Compound  Space group  Functional  DOS near EF (about ±0.4 eV) [states/eV per atom]
Cu5Au6  Immm, orthorhombic  r²SCAN+SOC  0.280